Calculated properties

LaGaOSeS (P21/m, monoclinic) / PBEsol+D3(BJ) (remark: doubtful: it includes the strain energy of another functional's geometry) / E_form -1.95 eV atom⁻¹
Ir3ZnGa2 (P4/mmm, tetragonal) / N12 / E_form -0.49 eV atom⁻¹
Pb3Si5 (I-42m, tetragonal) / vdW-DF3-opt2 / E_form 0.39 eV atom⁻¹
In3Al2N3P2 (Cm, monoclinic) / DFT-HSE06 / E_form -0.34 eV atom⁻¹
NbWRu6Si4 (I4/mmm) / DFT-HSE06 / E_form -0.66 eV atom⁻¹
GaAl2In2BAs6 (Cm, monoclinic) / DFT-PBEsol / E_form -0.15 eV atom⁻¹
Cu6MgAl (Fm-3m) / DFT-HSE06 / E_form -0.12 eV atom⁻¹
Na2Sn2O5 (C2/m, monoclinic) / r2SCAN+D3(BJ)-ATM (remark: doubtful: it includes the strain energy of another functional's geometry) / E_form -1.67 eV atom⁻¹